We ran MACE-MPA-0 (machine-learned potential) on MnFe4Co2Pd [P4/mmm] and found that its formation energy from the elements is 0.08 eV per atom.